First-principles data

HSE06 hybrid DFT run on near-interface V_O–F complex for SiO2 on polar-face 4H-SiC, 2.6 Å into the amorphous SiO2 from interface 1, the Si face, (0001), of 4H-SiC against SiO2 (remark: one site in one model; the passivant doesn't stay bonded at the defect; not checked against measurements) finished: binding energy (positive if bound) relative to interstitial F 3.2 Å into the amorphous SiO2 (Fermi level at the CBM of 4H-SiC) = 1.84 eV